Computed values

We ran hybrid DFT (HSE06) on rhombohedral ordered AgTa0.5Nb0.5O3 (R3) (-1.5% equibiaxial strain in (0001)) and found that its calculated lowest direct bandgap is 3.076 eV.
We ran GW (G₀W₀@PBEsol) on monoclinic MgAlSe2I (P2/m) (under +1.8% shear between [001] and [010]) and found that its calculated lowest direct bandgap is 2.435 eV.
When monoclinic ordered SnS0.5Se1.5 (Pm) (uniaxially strained by +2.4% along [001]) is calculated with DFT (PBE) (remark: doubtful: the k-points may have missed a band edge, or a crossing of bands), the calculated lowest direct bandgap is 0.784 eV.
When tetragonal perovskite barium titanium oxide is calculated with hybrid DFT (HSE06), the calculated lowest direct bandgap is 3.693 eV. Experiment gives it a smallest direct gap of 3.05 eV (298 K, optical absorption).
When a 2D sheet of HfSSe is calculated with DFT (PBE), the calculated lowest direct bandgap is 1.562 eV.
We ran LAK on monoclinic Rb2GeSe3 (C2/m) (+3% equibiaxial strain in (001)) and found that its calculated lowest direct bandgap is 2.118 eV.
When B1 lead(II) selenide (+2% biaxial (111) strain at constant perpendicular cell length) is calculated with DFT (PBE), the calculated lowest direct bandgap is 0.536 eV. Experiment gives unstrained PbSe (rocksalt, Fm-3m) a smallest direct gap of 0.29 eV (300 K, direct).
When tetragonal Zr3Si5C8 (P-4) is calculated with HSE06@PBE, the calculated lowest direct bandgap is 1.160 eV.
When tetragonal SnMgO2 (P4mm) is calculated with r2SCAN+D3(BJ), the calculated lowest direct bandgap is 2.494 eV.
When trigonal ScCu2InO4 (P-3m1) is calculated with hybrid DFT (HSE06), the calculated lowest direct bandgap is 2.865 eV.
When tetragonal ordered Ge0.5Sn0.5O2 (P-4m2) is calculated with HSE06@PBE, the calculated lowest direct bandgap is 2.461 eV.
When triclinic ordered Hf0.5Zr0.5Cl4 (P-1) (-1.2% equibiaxial strain in (100)) is calculated with HSE06@PBE, the calculated lowest direct bandgap is 5.216 eV.
When wurtzite Si0.5Ge0.5 (+2.4% equibiaxial strain in (10-10)) is calculated with PBE0, the calculated lowest direct bandgap is 1.628 eV.
We ran DFT (r2SCAN) on tetragonal ordered Mg0.5Cd0.25Zn0.25O (P4/mmm) and found that its calculated lowest direct bandgap is 2.969 eV.
We ran DFT (PBEsol) on Ag2ClBr (Imma) and found that its calculated lowest direct bandgap is 0.754 eV.
We ran DFT (r2SCAN) on tetragonal ordered Hf0.5Zr0.5O2 (P-4m2) and found that its calculated lowest direct bandgap is 4.933 eV.